Calculations on subsurface interstitial N under the Mo(100) surface (the most weakly bound atom of an adsorbed layer of 5.0 N atoms/nm² (4 per cell), with the others left on the surface, most stable site 2.15 to 4.3 Å deep) with rev-vdW-DF2 yield a height of N above the clean surface's top atoms of -2.79 Å, a distance from N to the nearest Mo of 1.98 Å, a distance from N to the nearest other N of the layer of 5.60 Å and a Bader charge of N of -1.43 e.
Calculations on subsurface interstitial N under the stepped Rh(211) surface (the most weakly bound atom of an adsorbed layer of 9.9 N atoms/nm² (7 per cell), with the others left on the surface, most stable site 2.15 to 4.3 Å deep) with rev-vdW-DF2 (remark: metastable, as a structure with another adatom moved lies lower) yield a height of N above the clean surface's top atoms of -2.93 Å, a distance from N to the nearest Rh of 1.87 Å, a distance from N to the nearest other N of the layer of 4.25 Å and a Bader charge of N of -0.72 e.